DFT results

CaPbHf₂O₆ in Imm2; RS-DDH+SOC; theoretical band gap Eg: 4.46 eV
ordered In₀.₂Ga₀.₈As in R3m; AK13; electron effective mass m*: 0.07 m₀
Mg₃Ta₂O₈ in R3̄m; PET-OMAD-S+D3(BJ) (machine-learned potential); atomic volume: 11.7 Å³/atom
Nb₂W₃Ta₄ in P3̄m1; SevenNet-0 (machine-learned potential) (remark: without LO-TO splitting); ω_max(Γ): 170 cm^-1